Simulation summary

rev-vdW-DF2//r²SCAN+rVV10 run on fluorine-passivated α-Al2O3(0001) with 15.3 fluorine atoms per nm², reaction AlI* + F* + HI(g) → AlI2* + HF(g) at a top Al atom (originally bonded to 3 O and 3 F), 1.37 nm² slab cell (remark: not checked against measurements) finished: reaction energy of the ligand's uptake = 1.61 eV